crystal  space group  case  method  remark  result
oxygen  P4$_{2}$/mnm  -  HSEsol  -  calculated E$_{g}$ 3.8 eV
Ta$_{2}$CaSr$_{3}$O$_{9}$  P$\bar{3}$m1  -  r2SCAN meta-GGA  doubtful  harmonic average of the effective mass of holes over crystal directions 1.418 m₀
FeAs2  Pnnm  -  HSE06 hybrid DFT  -  calculated smallest direct gap 1.627 eV
PbGe$_{2}$Si$_{5}$  Cm  -  r2SCAN meta-GGA  -  lowest Γ-point phonon frequency excluding acoustic modes (imaginary reported as negative) 52.15 1/cm
TaLi$_{3}$Se$_{4}$  P$\bar{4}$3m  in the Li$_{3}$TaS$_{4}$ lattice  rSCAN  -  calculated smallest direct gap 3.154 eV
Ag$_{3}$Fr$_{2}$Cl$_{5}$  C2/m  -  r2SCAN meta-GGA  -  electron effective mass m* 0.40 m₀
MgB2C2  Pnnm  at 5 GPa  DFT-LDA  -  calculated smallest direct gap 1.837 eV
MnCaSe$_{2}$O$_{8}$  C2/m  -  r²SCAN+rVV10  -  total magnetic moment per atom 0.4 μ_B/atom
Fe$_{3}$VSe$_{4}$  P$\bar{4}$3m  -  vdW-DF-cx  -  total magnetic moment per atom 1.1 μ_B/atom
NbNi  P2$_{1}$/m  in the NiHf lattice  SevenNet-l3i5 (machine-learned potential)  doubtful  lowest Γ-point phonon frequency excluding acoustic modes (imaginary reported as negative) 40.46 1/cm
RbKAu2SeS  Amm2  -  r2SCAN meta-GGA  -  longest S bond length in the first coordination shell 2.319 Å
TaNb2Ru2N5  P3m1  -  DFT (PBEsol)  -  lowest Γ-point phonon frequency excluding acoustic modes (imaginary reported as negative) -183.9 1/cm